Formula & Theory & Interface energy per unit area [J/m^2] \\
\hline
PdSn on ZnTe(001) & r2SCAN meta-GGA & 0.89 \\
Mg2La on InP(110) & r2SCAN meta-GGA & -1.51 \\
WB/β-Ga$_2$O$_3$(001) Schottky junction & r2SCAN meta-GGA & 2.24 \\
Au$_3$In/In$_2$AsP(001) Schottky junction & r2SCAN meta-GGA & 0.38 \\
La$_5$Si$_3$/Si(001) Schottky junction, with segregated Sn & r2SCAN meta-GGA & -0.03 \\
PtTe$_2$/c-BN(110) Schottky junction & r2SCAN meta-GGA & 2.99 \\
NbIr$_3$/ZnO(10$\bar{1}$0) Schottky junction & r2SCAN meta-GGA & 2.24 \\
Cr$_3$Si/Si(110) Schottky junction, with segregated Er & r2SCAN meta-GGA & 1.00 \\